crystal, space group, case, theory, remark, result
Si–O bond cleavage in Si(OH)3-OTi(OH)3 (titanium silicate cluster model) by HF with H3O⁺ in aqueous solution, -, "reactants plus 3 explicit H2O, preformed etchant complex conc. 1 M, associative mechanism", r2SCAN-D4/SMD//B3LYP-D4, "this method missed its lab check; includes the metal's uptake of water; the metal may hold too few waters; forms with a further bridge, which can be much lower, were left out", "G_rel of the 3rd intermediate (adduct, T = 25 °C, zero at isolated reactants) 21.3 kJ mol⁻¹; TS4 free energy referenced to the infinitely separated reactants (Si–O bond rupture and H transfer, 25 °C) 37.3 kJ mol⁻¹; relative free energy of the product complex (PC) at 25 °C, with the sum of the isolated reactants set to zero -0.4 kJ mol⁻¹"
the gas-phase reaction InH2Cl → InHCl + H, -, -, CCSD(T)//PBE0-D3(BJ), not checked against measurements, reaction enthalpy for bond cleavage at 298 K 290.8 kJ mol⁻¹
hydrogen-terminated silicon (110) with one Si-H bond per top-layer atom, -, "etch step H2O2(g) → H2O (near the surface, with no covalent bond to it) + O (on the site's own Si and its neighbour Si), with the surface's Si-Si (the named bond) parted (the first reaction of H2O2 near the Si-Si chain bond of (*Si)(*SiH)SiF2; once the site has reacted with 1 HF), periodic slab with a lateral area of 1.25 nm²", rev-vdW-DF2//r2SCAN+rVV10, not checked against measurements, pre-reaction adsorption energy (negative = favorable) -0.31 eV; energy of reaction (infinitely separated reactants to product) -5.22 eV
ZnGaInO4, P2/m, "pair made of a tin-for-gallium substitution and a lithium-for-zinc substitution (Sn_Ga–Li_Zn), Ga and Zn ordered in rows, charge 0, atom: O with 1 Ga at 1.89 Å, 1 Zn at 2.01 Å, 1 Li at 2.08 Å and 1 Sn at 2.08 Å, 2.1 Å from the defect", HSE06 ΔSCF on r2SCAN geometries, such values missed their lab check, oxygen 1s core-electron binding energy minus its value at the same site in the defect-free lattice 0.25 eV; O 1s binding energy minus its site-averaged value in the defect-free lattice 0.32 eV
"InP:S (F-43m, [S] = 1.2×10²¹ cm⁻³, 6.25% of the P sublattice)", -, "neutral dopants in a periodic supercell, lattice constants fixed at the undoped r2SCAN+rVV10 values, without SOC", r²SCAN, not checked against measurements, εF − εc for rigid undoped-host bands at matched electron concentration 1.031 eV; rigid-band density of states at the Fermi level of the undoped host at the same electron concentration 7.6e+21 per eV per cm³
bare (0001) face of ruthenium, -, "reaction RuO4 → RuO3* + O* at a full inhibitor layer of hexanethiol (bound by HexSH → C6H13S* + ½ H2; 5.7 per nm²), less one molecule per cell,, surface cell area 1.57 nm², p = 10 Pa", transition-state theory on rev-vdW-DF2//r2SCAN+rVV10, "not checked against measurements; an unconfirmed saddle; its electronic state is in doubt; the product can fall back, so it assumes a further step that takes 1 s; with estimated vibrations", "common logarithm of the net per-site reaction rate in s⁻¹ at 150 °C, competition from other reactions ignored 3.3; common logarithm of the net per-site reaction rate in s⁻¹ at 250 °C, competition from other reactions ignored 2.8; common logarithm of the net per-site reaction rate in s⁻¹ at 350 °C, competition from other reactions ignored 2.4"
bixbyite In2O3, Ia-3, "pair made of a fluorine-for-oxygen substitution and a carbon-for-oxygen substitution (F_O–C_O), in the q = -1 charge state", r²SCAN, such values missed their lab check, "initial-state O 1s ΔBE referenced to the defect-free host (1 atom, distance to defect center 2.9 Å, algebraic minimum over 2 nonequivalent sites at that distance) -0.77 eV; O 1s BE shift vs. defect-free bulk in the initial-state approximation (single atom 2.9 Å from the defect centre, higher-valued of 2 environments at this distance) -0.18 eV; ΔEB(O 1s) w.r.t. perfect bulk (initial-state approx., 1 atom, 3.1 Å from defect center) -0.89 eV; initial-state O 1s ΔBE referenced to the defect-free host (1 atom, distance to defect center 3.2 Å, algebraic minimum over 2 nonequivalent sites at that distance) -0.18 eV; O 1s BE shift vs. defect-free bulk in the initial-state approximation (single atom 3.2 Å from the defect centre, higher-valued of 2 environments at this distance) -0.08 eV; ΔEB(O 1s) w.r.t. perfect bulk (initial-state approx., 1 atom, 3.3 Å from defect center) -0.79 eV"
"amorphous multicomponent oxide with In, Ga and Zn cations in a mole ratio of 2:1:3", -, "O atom (bonded to 2 In and 2 Zn; 3.10 Å from the defect) at interstitial H (charge -1; as H on metal; nearest metals In at 1.7 Å, Ga at 2.6 Å, Zn at 2.7 Å, Ga at 2.8 Å and Zn at 3.1 Å)", r²SCAN, "not checked against measurements; a learned potential made the glass; usually not the lowest form at this charge; includes a lasting rearrangement of the glass; without the cell's charged background, about 0.2 eV higher per unit of positive charge; with the core hole its sign may differ", "initial-state chemical shift of the O 1s binding energy from its mean in the defect-free film -0.27 eV; O 1s binding energy shift without final-state effects, relative to the same atom in the absence of the defect 0.03 eV"
amorphous Al2O3 with 7.2 OH per nm², -, "Mo(CO)6 adsorbed on a full inhibitor layer of 1,2,4-triazole (bound by triazole + OH* → C2H2N3* + H2O; 2.7 per nm²), 1.11 nm² cell, gas at 10 Pa", transition-state theory on ωB97M-V//r2SCAN+rVV10, not checked against measurements; one patch of a glass that a learned potential made; the slab has a lower form; with estimated vibrations, "base-10 logarithm of the equilibrium fractional coverage of the intact adsorbate at 250 °C, without reactions -4.9"
F⁻-assisted hydrolysis of the Si–N bond in the silicon nitride cluster model Si(NH2)3-NH2 in aqueous solution, -, "3 extra explicit H2O, [etchant] = 1 M, associative pathway", r2SCAN-D4/SMD//B3LYP-D4, this method missed its lab check, "G(reactant complex) − G(separated reactants) at 25 °C 13.8 kJ mol⁻¹; Gibbs free energy of the first transition state (Si-O bond formation) relative to the separated reactants at 25 °C 80.7 kJ mol⁻¹; Gibbs energy of the addition intermediate at 25 °C measured from the isolated reactants 1.9 kJ mol⁻¹; relative free energy of TS2 at 25 °C (Si-N cleavage, separated reactants taken as zero) 15.6 kJ mol⁻¹; relative free energy of the product complex (PC) at 25 °C, with the sum of the isolated reactants set to zero -33.5 kJ mol⁻¹"
α-AlF3(01-12) with one added AlF3 unit, -, "reaction AlI* + F* + SiI4(g) → AlI2* + SiFI3(g) at the added Al atom (originally bonded to 5 F), 1.92 nm² cell", rev-vdW-DF2//r2SCAN+rVV10, not checked against measurements; a state may be metastable, energy change on ligand uptake 0.06 eV
isolated system of one neutral zinc atom and one neutral bromine atom, -, "lowest electronic state found, classical scattering, repulsive part of the potential, vs. center-of-mass energy", scalar-relativistic r2SCAN, not checked against measurements, MTCS at 100 eV 3.79 Å²; MTCS at 300 eV 2.38 Å²; MTCS at 1000 eV 1.35 Å²; MTCS at 3000 eV 0.693 Å²
adsorbed Al(CH3CH(CH2)CH3)F2 on the mixed Al–Rh-terminated (110) facet of RhAl, -, -, RPBE//rev-vdW-DF2, the same calculation in rev-vdW-DF2 missed its lab check, "adsorption energy E_ads (negative = bound) -1.00 eV; energy of formation from Al(s), CH4(g), HF(g) and H2(g) -0.39 eV"
"F-covered Al(111) at a coverage of 4.8 F atoms/nm², starting from the clean surface", -, "reaction F(g) → F(surface), lateral cell area of 0.83 nm²", rev-vdW-DF2//r2SCAN+rVV10, "r2SCAN+rVV10 missed its lab check; a rebuilt layer, which a real surface needn't reach", mean energy change of the reaction on going from zero to this coverage -5.55 eV
gaseous SbHBr, -, name: bromohydridoantimony, B2GP-PLYP-D3(BJ)//ωB97X-D3(BJ), not checked against measurements, vertical ionization energy 8.31 eV; first adiabatic ionization energy 8.28 eV; VEA 1.48 eV; adiabatic electron affinity (EA_a) 1.64 eV; negative-ion vertical detachment energy 1.67 eV
sandwich of non-crystalline HfO2 between tungsten (110) slabs enriched in oxygen by 6.2 atoms per nm², -, Hf atom (bonded to 6 O at 2.04 to 2.43 Å; 3.2 Å into the amorphous HfO2 from the electrode's outer plane) in a stack, r²SCAN, "one small model of the interface; the stack has a lower, rebuilt form", Bader charge on Hf in the ground state 2.65 e; core-hole-induced increase in on-site electron occupation for bands within about 1 eV of EF 0.49
isolated system of one neutral nickel atom and one neutral rubidium atom, -, "lowest-energy state found, separate α and β spatial orbitals", scalar-relativistic r2SCAN, -, 2M_S at R = 0.6 Å 1; 2M_S at R = 0.7 Å 1; 2M_S at R = 0.8 Å 1; 2M_S at R = 0.9 Å 1; 2M_S at R = 1 Å 1; 2M_S at R = 1.1 Å 1
the aqueous cleavage of the Hf-O bond of Hf(OH)3-OHf(OH)3 (a cluster model of HfO2) by HF2⁻, -, "1 further explicit water, etchant at 1 mol/L, a path on which the metal first binds the new group", ωB97M-V/SMD//B3LYP-D4, "this method missed its lab check; includes the metal's uptake of water; the metal may hold too few waters; with so few waters the separated reactants lie too high, so the etchant seems too reactive; forms with a further bridge, which can be much lower, were left out", "TS4 Gibbs energy ΔG referenced to the separate reactants at 25 °C (Hf–O bond rupture) -82.9 kJ mol⁻¹; relative free energy of the product complex (PC) at 25 °C, with the sum of the isolated reactants set to zero -92.8 kJ mol⁻¹"
gas-phase DEA reaction e⁻ + PbBr → Pb + Br⁻, -, -, r2SCAN-D4//ωB97X-D3(BJ), not checked against measurements; an atom's spin-orbit lowering may be too small, minimum energy thermochemically required for the reaction at 0 K -0.39 eV
Pb single atom on defective free-standing 1H-WS2 monolayer with a four-atom vacancy (1 W + 3 neighbouring S) cut from the upper side, -, -, HSE06+rVV10 on r2SCAN+rVV10 geometries, the same calculation in r2SCAN+rVV10 missed its lab check, "binding energy at the most stable site, relative to the free atom (positive = bound) 3.38 eV; energy at the top of the pass-through barrier, relative to the atom far from the sheet -1.66 eV; energy change from an adatom on the pristine sheet to the most stable site -2.43 eV; relative energy of the pass-through transition state (zero: adatom on pristine sheet) -0.71 eV"
"*WOI2 → *WI2 + *O on t-WSi2(112) (tetragonal phase, Si-terminated)", -, -, harmonic transition-state theory on rev-vdW-DF2, "this method missed its lab check on barriers; the surface itself rearranges; the saddle has no imaginary mode on a rigid slab; the barrier may be too low, as DFT didn't follow the whole path", "log10 of the forward rate coefficient in s⁻¹ at 200 °C 6.8; log10 of the forward rate coefficient in s⁻¹ at 300 °C 7.9; log10 of the forward rate coefficient in s⁻¹ at 400 °C 8.6; log₁₀(k_−1/s⁻¹), reverse step, per site with θ = 1 for each reacting adsorbate, T = 300 °C 3.7"
"free-standing Hf0.5Zr0.5O2 slab (parent phase: polar orthorhombic Pca21, orientation: (001), cation layers: 6)", -, "polar c axis, alternating Hf and Zr planes, 1×2 supercell, 1 OH⁻ adsorbed on the positive surface and 1 H⁺ on the negative surface per 53 Å² cell", r2SCAN+rVV10, not checked against measurements; sensitive to the arrangement of H, vacuum level of the positively polarized surface relative to the negatively polarized surface 1.03 eV
single F-for-O substitution in an amorphous oxide with cation composition In:Ga:Zn = 1:4:1, -, "at the oxygen position bound to gallium at 1.85, 1.90 and 2.13 Å and to zinc at 2.20 Å before defect formation", DD-PBE0, a learned potential made the glass; not checked against measurements; one site in one model, "incorporation energy of ½F2 into the O vacancy (initial charge 0, final charge +1, Fermi energy at the CBM, negative if exothermic) -3.90 eV; incorporation energy of ½F2 into the O vacancy (initial charge +2, final charge +1, Fermi energy at the CBM, negative if exothermic) -5.01 eV"
"hydroxylated monoclinic ZrO2(-111), with 4.5 bridging OH per nm²", -, "tetrakis(dimethylamido)hafnium adsorbed on a full inhibitor layer of butanal (bound by butanal + H* → C4H9O*; 3.0 per nm²), 1.33 nm² cell", HSE06-D3(BJ)//r2SCAN+rVV10, not checked against measurements, "adsorption energy for molecular (undissociated) adsorption, negative if favorable -0.86 eV"